First-principles data

Within rev-vdW-DF2, the splitting of surface-bound Mo(NH2)F2 into surface-bound Mo(NH)F2 and one hydrogen adatom on the (001) face of beta-Mo2N terminated by molybdenum and nitrogen is found to have a nitrogen-hydrogen distance in the activated complex (bond being broken) of 1.40 Å, a magnitude of the TS imaginary frequency with the slab atoms held fixed of 1288 cm-1, a Bader charge on the adsorbate in the transition state (net) of -0.81 e and a ΔE_ZPE‡ for the forward reaction of -0.19 eV.
Within rev-vdW-DF2, the decomposition of adsorbed Ta(NH3)F4 to adsorbed Ta(NH2)F4 and adsorbed H on the nitrogen-terminated (10-11) face of ε-TaN is found to have a nitrogen-hydrogen distance in the activated complex (bond being broken) of 1.30 Å, a magnitude of the TS imaginary frequency with the slab atoms held fixed of 1307 cm-1, a Bader charge on the adsorbate in the transition state (net) of -0.45 e and a ΔE_ZPE‡ for the forward reaction of -0.15 eV.